{"formula": "PtAuAl", "sg": "Cmmm", "case": "1 + 1 superlattice", "xc": "DFT (PBEsol)", "remark": "doubtful: it relaxed to a cell whose proportions differ from the given one's by over 8%", "Voigt–Reuss–Hill shear modulus [GPa]": 38.38, "aggregate Young's modulus Y (VRH) [GPa]": 107.5, "Poisson's ratio (Voigt–Reuss–Hill average)": 0.401, "polycrystalline longitudinal sound velocity [km s⁻¹]": 3.924, "polycrystalline transverse sound velocity [km s⁻¹]": 1.597, "Debye temperature from elastic constants [K]": 216.3}
{"formula": "LaScAg2Cd2P4", "sg": "P3m1", "case": "2 + 2 superlattice", "xc": "PET-OMat-S (machine-learned potential)", "atomic volume [Å3/atom]": 21}